DFT results

r2SCAN+rVV10 run on OH-terminated amorphous HfO2 (6.7 OH nm⁻²), reaction C6H13S* → C6H12 + S* + H* at a full inhibitor layer of hexanethiol (bound by HexSH + OH* → C6H13S* + H2O; 4.2 per nm²), 1.19 nm² periodic slab model (remark: one patch of a glass that a learned potential made) finished: Bader charge of the reacting O atom at the transition state = -1.33 e, Bader charge of the reacting S atom at the transition state = -0.98 e, Bader charge of the reacting H atom at the transition state = 0.47 e
PBEsol on HSE06 geometries run on gallium mononitride (GaN), fluorine-vacancy pair (F_N–V_Ga), 0 charge state, S = 1/2, symmetry close to C1 finished: net spin on all the F atoms = 0.00 electrons, net spin on all the Ga atoms = 0.01 electrons, net spin on all the N atoms = 0.99 electrons
PBE0-D3(BJ)//ωB97X-D3(BJ) run on the gas-phase dissociation Cr(CO)2 → Cr(CO) + CO (remark: not checked against measurements) finished: bond dissociation energy at 0 K = 0.73 eV
r2SCAN with HSE06 band edges run on anatase TiO2 (space group I41/amd), Ce on Ti's site (remark: a further charge may be stable; not checked against measurements) finished: lowest stable charge = 0.00 e
rev-vdW-DF2//r2SCAN+rVV10 run on amorphous SiO2 dried to 1.4 free OH per nm², with strained Si atoms exposed, reaction O-H* + HfCl4 → O-HfCl3* + HCl, 1.45 nm² periodic slab model (remark: r2SCAN+rVV10 missed its lab check on barriers; a lower path may exist; one patch of a glass that a learned potential made; the slab has a lower form) finished: activation barrier (from the adsorbed state) = 0.79 eV, transition-state energy (relative to the separated reactants) = -0.21 eV
PBE0-D3(BJ) run on gas-phase reaction SbH2(SiMe3) → SbH2 + SiMe3 finished: Sb-Si distance to the leaving ligand in the reactant = 2.587 Å, total Wiberg-Mayer bond order to the leaving ligand = 0.94, relaxed force constant of the bond that breaks = 132 N/m, Bader charge on the leaving ligand in the reactant = 0.18 e, electronic dissociation energy to unrelaxed fragments = 260 kJ/mol
PBE0-D3(BJ)//ωB97X-D3(BJ) run on gas-phase addition reaction of RuO4 with H2 giving RuH(O)3(OH) (remark: not checked against measurements) finished: activation enthalpy at 298 K (from separated reactants, singlet path) = 228.0 kJ/mol
ωB97M-V//PBE0-D3(BJ) run on gas-phase reaction [GaCl2(OiPr)]2 → 2 GaCl2(OiPr) (remark: not checked against measurements) finished: dissociation enthalpy at 298 K = 241.0 kJ/mol, Gibbs energy of reaction at 298 K and 1 bar = 173 kJ/mol, Gibbs energy of reaction at 500 K and 1 bar = 125 kJ/mol, Gibbs energy of reaction at 700 K and 1 bar = 78 kJ/mol
r2SCAN ΔSCF run on InGaZnO4 in a low-density amorphous state at 5.53 g/cm³, O atom (neighbours Ga at 1.94 Å (which has 3 O), Ga at 1.94 Å (4 O), Zn at 2.17 Å (4 O), In at 2.27 Å (4 O); 2.7 Å from the defect) at an O vacancy holding one H (charge +1; as H on metal; the missing O was bonded to 1 In and 2 Ga; nearest metals Ga at 1.8 Å, Ga at 1.8 Å, In at 2.2 Å, Zn at 3.4 Å and In at 3.4 Å) (remark: not checked against measurements; a learned potential made the glass; without the cell's charged background, about 0.2 eV higher per unit of positive charge) finished: core-level O 1s binding-energy shift (relative to its element's mean in the defect-free film) = 1.38 eV
HSE06 (relaxed in HSE06) + transition-state theory with r2SCAN prefactors run on vacant O site in amorphous In–Zn oxide (In:Zn = 2:1), S1 (168-atom structural model) (remark: a learned potential made the glass; not checked against measurements) finished: activation energy of the defect's diffusivity (charge +2, 100 to 400 °C) = 0.85 eV, log10 of the diffusivity's Arrhenius prefactor in cm²/s (charge +2, 100 to 400 °C) = -0.4
rev-vdW-DF2//r2SCAN+rVV10 run on β-phase Si3N4(0001) at coverages of 6.0 NH2 nm⁻² and 6.0 NH nm⁻², reaction N-SiH2I* + H → N-SiH2* + HI (ligand's removal by a hydrogen atom; following N-H* + SiH2I2 → N-SiH2I* + HI; the grafted Si is bonded to one NH of the surface), computational cell spanning 1.50 nm^2 (remark: not checked against measurements; no other adsorption site was searched) finished: adsorption energy before reaction (negative if bound) = -0.16 eV
CCSD(T)//ωB97X-D3(BJ) run on gas-phase oxidative-addition pathway from Ru(CO)3 + N2H4 to Ru(NH2)2(CO)3 (remark: the same calculation in ωB97M-V missed its lab check on activation energies; spin-contaminated; a lower saddle may exist; its basis overbinds saddles with such heavy atoms, so the barrier is probably too low) finished: activation enthalpy at 298 K (from separated reactants, singlet path) = -30.3 kJ/mol
ωB97M-V/C-PCM//B3LYP-D4 run on the aqueous reaction H2O + Si(OH)3(OS(O)2(OH)) → H2SO4 + Si(OH)4, undissociated molecules at 1 mol/L in pure water, no explicit solvent (remark: checked against only a few measurements) finished: Gibbs energy of reaction at 25 °C = -14.3 kJ/mol
rev-vdW-DF2 run on layer of Cl adatoms on the (111) surface of Al3Sc with mixed Al-Sc termination, periodic surface cell of 1.16 square nanometres (remark: not checked against measurements; the surface itself rearranges) finished: mean formation energy per adsorbate (11.2 per nm², against Cl2(g)) = -2.12 eV
DFT (PBEsol) run on Cu diffusion along the symmetrical [1-10] tilt boundary (Σ = 3, (111) boundary plane) in face-centred cubic Al (remark: the same calculation in r2SCAN missed its lab check) finished: activation energy including any defect formation (along [1-10]) = 1.20 eV, activation energy including any defect formation (along [11-2]) = 1.20 eV, activation energy in the easiest direction minus the bulk's = -0.14 eV, activation energy in the easiest direction minus the bulk's, plus the segregation energy = -0.13 eV
transition-state theory on rev-vdW-DF2//r2SCAN+rVV10 run on clean tungsten (110) surface, reaction MoCp2H2 → MoH(C5H5)2* + H* (MoCp2H2 = bis(cyclopentadienyl)dihydridomolybdenum) at a full inhibitor layer of aniline (bound by aniline → C6H6N* + ½ H2; 2.0 per nm²), less one molecule per cell,, in-plane cell area 1.48 nm², pressure of the gas 10 Pa (remark: not checked against measurements; an unconfirmed saddle; assumes that the H is carried off; with estimated vibrations) finished: log10 of the net rate per site in s⁻¹, ignoring competing reactions (150 °C) = 4.2, log10 of the net rate per site in s⁻¹, ignoring competing reactions (250 °C) = 4.2, log10 of the net rate per site in s⁻¹, ignoring competing reactions (350 °C) = 4.1
CCSD(T)//ωB97X-D3(BJ) run on gas-phase dissociation SiMe2I → SiMe2 + I (remark: not checked against measurements) finished: bond dissociation energy at 0 K = 2.24 eV
optB88-vdW//r2SCAN+rVV10 run on bare Ru(0001), reaction HfCp(OMe)3 → C8H13HfO3* + H* (by C-H scission; HfCp(OMe)3 = (cyclopentadienyl)trimethoxohafnium) at a full inhibitor layer of acetylacetone (enol) (bound by Hacac → C5H7O2* + ½ H2; 2.5 per nm²), less one molecule per cell,, 1.57 nm² cell (remark: not checked against measurements; an unconfirmed saddle; other bonds change too) finished: transition-state energy (relative to the separated reactants) = -0.31 eV, activation barrier (from the adsorbed state) = 0.79 eV, shift of the transition-state energy by the inhibitor (inhibited less uninhibited surface, each at its best site) = 1.50 eV
HSE06 ΔSCF on r2SCAN+rVV10 geometries run on clean (100) surface of MgO, surface Mg atom (bonded to 5 O, and to Cl of the adsorbate; 0.1 Å above the adsorbate-free surface's top heavy atom; one of 3 alike) beside intact adsorbed Si2Cl6, θ = 0.71 nm⁻² (remark: its lab check passed, but had no case like this; a bond of the surface opens) finished: core-level Mg 2p3/2 binding-energy shift (relative to the substrate's own line) = 0.80 eV
DD-RSH-CAM run on cubic diamond (carbon), rhenium substitutional (remark: spin-orbit coupling matters here, and is left out; less sure for a partly filled d or f shell) finished: transition level above valence band (+1/0) = 1.71 eV, transition level below conduction band (+1/0) = 3.85 eV
r2SCAN ΔSCF on r2SCAN+rVV10 geometries run on adsorbate-free Mo(110), surface Mo atom (bonded to 10 Mo, and to C and Al of the adsorbate; 0.1 Å above the adsorbate-free surface's top heavy atom) beside the adsorbed product of the step AlMe2* → AlMe* + Me* (earlier: AlMe3 monomer dissociates at its bond to Me), θ = 0.89 nm⁻² (remark: its lab check passed, but had no case like this; the product may have lower forms) finished: core-level Mo 3d5/2 binding energy (from the Fermi level, calibrated to one measured line) = 227.83 eV, core-level Mo 3d5/2 binding-energy shift (relative to the substrate's own line) = -0.07 eV, initial-state part of the Mo 3d5/2 shift (relative to the substrate's own line) = 0.02 eV, final-state (screening) part of the Mo 3d5/2 shift (relative to the substrate's own line) = -0.09 eV
HSE06 hybrid DFT run on H_i defect in amorphous In-Ga-Zn oxide, cation ratio In:Ga:Zn = 2:1:2 (remark: a learned potential made the glass; not checked against measurements; the RPA puts such levels lower in energy) finished: standard deviation over samples of the transition level (+1/-1, between each charge's most stable site, counting only the hydride at -1) = 0.06 eV
r2SCAN meta-GGA run on interstitial N2 in a-InGaZnO with In:Ga:Zn = 2:1:1, charge 0, as an N2 molecule, with N bonded to In at 2.43 Å, and N bonded to no metal (remark: a learned potential made the glass) finished: N-N bond length = 1.097 Å, highest harmonic wavenumber of the defect's atoms, with the host held = 2345 cm-1, mean Bader charge of that N = -0.07 e
r2SCAN+rVV10//rev-vdW-DF2 run on reaction AlCpCl* → Al(Cp)* + Cl* on Al-terminated γ-TiAl(110) (remark: this method puts whole depositions too far uphill; the slab's lower magnetic state isn't used) finished: reaction energy (each species adsorbed separately) = 0.21 eV